formula, symmetry, system, method, binding energy of one added Si atom [eV], volume that one added Si atom takes up [Å³], change of the cell's net moment with one Si atom added [μB]
Hg3CdTe4, P-43m, interstitial Si, r²SCAN+rVV10, -2.45, 31.8, 0.00